We ran DFT (PBEsol) on In substituting for Si (InSi) in wurtzite carborundum (substituted fraction x = 1/18) and found that its cell parameter a is 3.100 angstrom, its c lattice constant is 5.112 angstrom, its average bond length at the dopant site (4 nearest neighbors) is 2.134 angstrom and its change in cell volume per atom is 2.692 %.

When a wurtzite aluminium arsenide(11-20) slab [#186] (16.2-Å-thick slab) is calculated with MS2 (remark: doubtful: it includes the strain energy of another functional's geometry), the surface energy is 0.8 J m-2.